{"formula": "(11-20)-oriented AlRbSbH surface", "sg": "R3m, No. 160", "case": "d_slab = 13.1 Å", "xc": "TASK", "computed band-gap energy [eV]": 1.94}
{"formula": "Y4Si3 (yttrium silicide)", "sg": "I-43d, No. 220", "case": "neutral yttrium vacancy (VY), supercell size: 28 atoms", "xc": "PBEsol", "DOS within ~0.4 eV of E_F [states/eV per atom]": 0.577}
{"formula": "TaLaN2O", "sg": "Pbcm, No. 57", "case": "neutral lanthanum vacancy (VLa), supercell size: 40 atoms, reference: pure elements", "xc": "PBEsol", "ΔE_f [eV]": 9.44}
{"formula": "Rh5Ge3", "case": "(100) film, about 14 Å thick, with Pd for the outermost Rh", "xc": "HSE06", "vacuum work function [eV]": 4.48}
{"formula": "Hg7Se2Te5", "sg": "P1, No. 1", "case": "vanadium atom occupying a mercury lattice site (site 5 of 7), sublattice concentration 1/14", "xc": "HSE06", "remark": "doubtful: the moment doesn't fit the electron count, so bands are partly filled on this k-mesh", "computed highest occupied to lowest unoccupied eigenvalue gap [eV]": 0.000, "total spin magnetic moment of the cell [μB]": 2.5, "largest local spin magnetic moment μ_spin [μB]": 2.408}
{"formula": "CaLa2CoBi intermetallic", "sg": "P4/mmm, No. 123", "xc": "HSE12", "DOS within ~0.4 eV of E_F [states/eV per atom]": 0.411}
{"formula": "HgCdSSe", "sg": "P3m1, No. 156", "xc": "Stillinger-Weber (force field)", "c44 [GPa]": 25.76, "ν_H": 0.287, "polycrystalline P-wave velocity [km/s]": 3.782, "S-wave velocity of the polycrystalline material [km/s]": 2.066, "Debye temperature Θ_D from the average sound velocity [K]": 230.2}
{"formula": "B11 AuTi", "case": "yttrium atom occupying a titanium lattice site (YTi), sublattice concentration 1/16", "xc": "LDA", "remark": "doubtful: it includes the strain energy of another functional's geometry", "ΔE_sub [eV]": 0.70}
{"formula": "Ta4Rh3 intermetallic", "sg": "P6/mmm, No. 191", "case": "neutral tantalum vacancy (VTa) (15-fold site), supercell size: 28 atoms", "xc": "r²SCAN", "average outward displacement of the defect's nearest neighbors [Å]": 0.036, "maximum host-atom displacement Δr_max [Å]": 0.155}
{"formula": "Pb2AlTaO6 (lead aluminum tantalum oxide)", "sg": "R-3, No. 148", "xc": "PBEsol", "cell parameter a [Å]": 5.535, "lattice parameter c [Å]": 13.56}
{"formula": "Ta2W3Mo4", "sg": "P-3m1", "case": "(11-20) surface, 4.5 Å film", "xc": "PBEsol", "vacuum work function [eV]": 4.53}
{"formula": "La2PtPd2 intermetallic", "sg": "Immm, No. 71", "xc": "MACE-MPA-0 (machine-learned potential)", "bulk modulus B_0 [GPa]": 73}
{"formula": "CaPd4Au8", "sg": "C2/m", "xc": "mBEEF", "DOS within ~0.4 eV of E_F [states/eV per atom]": 0.395}
{"formula": "BaIr4Ge6 (barium iridium germanide)", "sg": "I-42m, No. 121", "case": "(001) surface, d_slab = 13.4 Å", "xc": "HSE12", "vacuum work function [eV]": 3.98}
{"formula": "Mg2NbRh4In intermetallic", "sg": "P4/mmm, No. 123", "case": "neutral niobium vacancy (VNb), supercell size: 32 atoms, reference: pure elements", "xc": "SOGGA", "remark": "doubtful: it includes the strain energy of another functional's geometry", "ΔE_f [eV]": 3.69}
{"formula": "BaNiCu2 intermetallic", "sg": "R-3m, No. 166", "case": "(11-20) surface, d_slab = 6.2 Å", "xc": "r²SCAN", "average nearest-neighbor distance ⟨d_NN⟩ [Å]": 2.537, "slab thickness between the outermost nuclei [Å]": 4.837, "minimum interatomic distance [Å]": 2.353}